[LAK on r2SCAN geometries] amorphous InGaZnO4 (cooled at 270 K/ps), Ga atom (neighbours O at 1.84, 1.86 and 1.87 Å; H at 1.59 Å; nearest metal Zn at 2.93 Å; 1.59 Å from the defect) at an O vacancy holding one H (charge -1; as H on metal; the missing O was bonded to 2 In, 1 Ga and 1 Zn; nearest metals Ga at 1.8 Å, Zn at 1.9 Å, In at 2.3 Å, In at 3.5 Å and In at 3.6 Å) (remark: such values missed their lab check; a learned potential made the glass; metals trap two of the electrons, and in HSE06 such forms are almost never as stable as charge +1; includes a lasting rearrangement of the glass): ⁷¹Ga NMR quadrupolar coupling parameter C_Q = 18.2 MHz, asymmetry η_Q of the quadrupole coupling tensor = 0.87